With HSE06 hybrid DFT, we obtain for the (O_N + Si_Al) complex in w-aluminum nitride (charge -1, spin 1/2, about Cs symmetry, nucleus: N with 4 Al at 1.88 to 1.90 Å, 3.62 Å from the atom with the most spin, mean of 2 alike) a principal ¹⁴N hyperfine value (smallest in size) of 16.5 MHz, a principal ¹⁴N hyperfine value (middle in size) of 16.6 MHz, a principal ¹⁴N hyperfine value (largest in size) of 20.2 MHz and a core-polarization part of the isotropic ¹⁴N hyperfine coupling of -0.80 MHz. Calculations on the (Si_B + Si_B) complex in h-boron nitride (#194) (at the measured lattice, charge +1, spin 1/2, about C1 symmetry, nucleus: N with 2 B at 1.43 Å and 1 Si at 1.69 Å, 1.69 Å from the atom with the most spin) with HSE06 hybrid DFT yield a principal ¹⁴N hyperfine value (smallest in size) of 16.7 MHz, a principal ¹⁴N hyperfine value (middle in size) of 17.0 MHz, a principal ¹⁴N hyperfine value (largest in size) of 26.3 MHz and a core-polarization part of the isotropic ¹⁴N hyperfine coupling of -2.64 MHz. Calculations on the point defect Rh_i in wurtzite gallium nitride (#186) (charge +1, spin 1, about C3v symmetry, nucleus: N with 4 Ga at 1.92 to 2.13 Å and 1 Rh at 2.22 Å, 2.22 Å from the atom with the most spin, mean of 3 alike) with HSE06 hybrid DFT yield a principal ¹⁴N hyperfine value (smallest in size) of 10.8 MHz, a principal ¹⁴N hyperfine value (middle in size) of 11.1 MHz, a principal ¹⁴N hyperfine value (largest in size) of 16.2 MHz and a core-polarization part of the isotropic ¹⁴N hyperfine coupling of -1.15 MHz.